DFT results

compound; symmetry; case; theory; Cu–P nearest-neighbour bond length for charge +1 [Å]; off-center distance of the Cu dopant, charge state +1 [Å]; Cu–P nearest-neighbour bond length for charge 0 [Å]; off-center distance of the Cu dopant, charge state 0 [Å]; Cu–P nearest-neighbour bond length for charge -1 [Å]; off-center distance of the Cu dopant, charge state -1 [Å]
ordered Ga0.25Al0.75P; P-43m; copper substituting for aluminum, ordered phase of the alloy; HSE06; 2.34; 0.01; 2.30; 0.08; 2.32; 0.01